Simulation summary

PET-OMAD-S (machine-learned potential) run on monoclinic Sc4AsTe2Se2 in C2/m finished: formation energy from the elements = -1.40 eV/atom
DFT-HSE06 run on wolframite indium niobate, Lu at the Nb position (Lu_Nb), 25% Lu finished: calculated largest energy gap near the Fermi level = 2.909 eV, calculated E_gap (HOMO-LUMO) = 1.540 eV, M_tot per cell = 2 μ_B, highest spin magnetic moment among all atomic sites = 0.788 μ_B
DFT-r2SCAN run on orthorhombic Mg4Sn3(110) surface in Immm, 7.9 Å film finished: work function Φ = 3.82 eV
DFT-r2SCAN run on rhombohedral Mn3FeS6 in R-3, Ni at the Mn position (Ni_Mn) (site 1 of 2), 1 in 9 (remark: doubtful) finished: length of lattice vector a = 6.017 Å, c-axis lattice parameter = 16.72 Å, average nearest-neighbor distance at the 6-coordinate dopant site = 2.383 Å, relative change in mean atomic volume = -1.453 %